1. NiV(BO3)2 (R-3): r2SCAN+U total magnetic moment per atom 0.00 Bohr magnetons per atom
2. Tm2Pt4CdIn (P4/mmm): DFT (PBE) (remark: 4f moments left out) total magnetic moment per atom 0.00 Bohr magnetons per atom
3. PbAu2Br4 (P-1): r2SCAN+rVV10 total magnetic moment per atom 0.00 Bohr magnetons per atom
4. CaLa4Si3O13 (P63): r2SCAN meta-GGA total magnetic moment per atom 0.00 Bohr magnetons per atom
5. TcAl2 (P6422): r2SCAN meta-GGA total magnetic moment per atom 0.00 Bohr magnetons per atom
6. CoAlSe2 (I-42d): r2SCAN meta-GGA total magnetic moment per atom 0.00 Bohr magnetons per atom
7. Ca2MnGe2 (I41/amd): r2SCAN meta-GGA total magnetic moment per atom 0.01 Bohr magnetons per atom
8. LiTl2LuF6 (P63mc): HSE06 hybrid DFT total magnetic moment per atom 0.00 Bohr magnetons per atom
9. Cs2Cr3Se4 (Fmm2): DFT (PBE) total magnetic moment per atom 0.00 Bohr magnetons per atom
10. Ru2ZrIn (Fm-3m): r2SCAN meta-GGA total magnetic moment per atom 0.00 Bohr magnetons per atom
11. LaInSiO5 (C2/c): HSE06 hybrid DFT total magnetic moment per atom 0.00 Bohr magnetons per atom
12. cubic Laves phase ZrNi2: r2SCAN meta-GGA total magnetic moment per atom 0.00 Bohr magnetons per atom